DFT results

reaction Mo((CH3)3CNH)(NH2)* → Mo((CH3)3CN)(NH2)* + H* on Mo/N-terminated β-Mo2N(001) / harmonic transition-state theory on r2SCAN+rVV10//rev-vdW-DF2 (remark: the same calculation in rev-vdW-DF2 missed its lab check on barriers; the program warned about an electronic state; the barrier may be too low, as DFT didn't follow the whole path) / log10 of the forward rate constant in s⁻¹ (200 °C): 4.9 / log10 of the forward rate constant in s⁻¹ (300 °C): 6.4 / log10 of the forward rate constant in s⁻¹ (400 °C): 7.5 / log10 of the backward rate constant in s⁻¹ (300 °C, per site at unit coverages): -0.2
H2S adsorbed on hydroxylated wurtzite ZnO(0001) with 5.6 bridging OH per nm², molecular adsorption, coverage 0.92 nm⁻² / RPA@PBEsol//r2SCAN+rVV10 (remark: not checked against measurements; the slab has an unscreened polarization field; at best metastable, as a reacted form is lower in r2SCAN+rVV10; a bond of the surface opens) / adsorption energy (negative if bound): -0.21 eV
one Cd atom on free-standing monolayer 1H-WS2 with two S vacancies, one in each face and as close as they can be / HSE06+rVV10 on r2SCAN+rVV10 geometries (remark: not checked against measurements) / barrier to pass through the sheet from where it lands: 4.66 eV
amorphous Al2O3/amorphous SiO2 heterostructure, Al atom (bonded to 1 H at 1.62 Å and 4 O at 1.74 to 1.94 Å; bonded to the added H; 1.2 Å into the amorphous Al2O3 from the interface) at interstitial H (charge -1; 0.5 Å into the amorphous Al2O3 from the interface) in a stack / DFT-HSE06 (remark: one small model of the interface; includes a wider rearrangement of the stack) / intrinsic-atomic-orbital (IAO) charge of Al (ground state): 1.18 e
polar orthorhombic (Pca21) Hf0.5Zr0.5O2 with Sn on 12.5% of the cation sites, all stresses relaxed to zero, one SQS model Hf14Zr14Sn4O64, homogeneous (not domain-wall) switching with polar and spacer layers swapped / r2SCAN+rVV10 / volume per cation site (at the transition state): 35.51 Å³ / calculated band gap (at the transition state): 4.72 eV
amorphous Ga2O3, O atom (bonded to 4 Ga; 3.14 Å from the defect) at interstitial H (charge -1; as a hydroxyl; nearest metals Ga at 2.6 Å, Ga at 2.6 Å, Ga at 2.8 Å, Ga at 2.8 Å and Ga at 2.9 Å) / DFT-r2SCAN (remark: not checked against measurements; a learned potential made the glass; metals trap two of the electrons, and in HSE06 such forms are almost never as stable as charge +1; without the cell's charged background, about 0.2 eV higher per unit of positive charge; with the core hole its sign may differ) / initial-state O 1s binding-energy shift (relative to its element's mean in the defect-free film): 0.01 eV / initial-state O 1s binding-energy shift (relative to the same atom without the defect): 0.14 eV
isolated system of one neutral bromine atom and one neutral lead atom, lowest state found, head-on (180° c.m. scattering), c.m. energies / scalar-relativistic MP2 (remark: not checked against measurements) / distance of closest approach (at 300 eV): 0.965 Å / distance of closest approach (at 1000 eV): 0.715 Å / distance of closest approach (at 3000 eV): 0.520 Å
vacancy-compensated Cd-doped Pca2₁ Hf0.5Zr0.5O2, Cd on 3.12% of cation sites and vacancies on 1.56% of O sites, zero external stress, one Zr16Hf15CdO63 SQS supercell, one domain, index 1 for the long axis and 3 for the polar axis, pointing along P relative to fluorite / DFT-PBEsol (remark: not checked against measurements) / elastic constant C11: 363 GPa / elastic constant C22: 369 GPa / elastic constant C33: 368 GPa / elastic constant C23: 127 GPa / elastic constant C13: 118 GPa / elastic constant C12: 146 GPa
a-Ta2O5 with a surface OH coverage of 4.7 per nm², reaction C6H6N* + H2 → aniline + H* at a full inhibitor layer of aniline (bound by aniline + OH* → C6H6N* + H2O; 3.9 per nm²), 1.27 nm² supercell, gas pressure 10 Pa / transition-state theory on HSE06-D3(BJ)//r2SCAN+rVV10 (remark: r2SCAN+rVV10 missed its lab check on layers' densities and losses; one patch of a glass that a learned potential made; the loss may only thin the layer; the slab has a lower form) / log10 of the net rate per site in s⁻¹, ignoring competing reactions (150 °C): -12.8 / log10 of the net rate per site in s⁻¹, ignoring competing reactions (250 °C): -9.9 / log10 of the net rate per site in s⁻¹, ignoring competing reactions (350 °C): -7.9 / log10 of the net rate per site in s⁻¹, ignoring competing reactions (450 °C): -6.4
O-deficient site (V_O) with 2 F added, close to the a-HfO2/a-In2O3 interface, 6.5 Å from interface 1 on the amorphous In2O3 side / HISS (remark: one site in one model; not checked against measurements) / binding energy (positive if bound) relative to 2 free F atoms (charge +1 before and after): 8.40 eV / binding energy (positive if bound) relative to 2 free F atoms (charge 0 before and after): 10.11 eV
Mn substituting for Al at the Σ3 (111)[1-10] symmetric tilt grain boundary in CsCl-type RuAl, 3.24 solute atoms per nm² / LDA + Landauer transport (remark: the same calculation in r2SCAN missed its lab check on pure metals' clean boundaries; the solute hardly binds there; the solute's site lies off the boundary plane; what a magnetic solute adds depends strongly on the functional; may not be converged) / specific resistance added to the clean boundary's: 0.13 fΩ m² / specific resistance: 1.62 fΩ m² / mean electron reflection probability: 69.1 % / Landauer conductance per area: 0.4273 ×10¹⁵ S/m²
ion-pair production in the gas phase (e + TaFCl2 → TaCl2⁺ + F⁻ + e) / CCSD(T)//ωB97X-D3(BJ) (remark: not checked against measurements; a ground state's spin is unsure) / thermochemical threshold energy at 0 K: 10.89 eV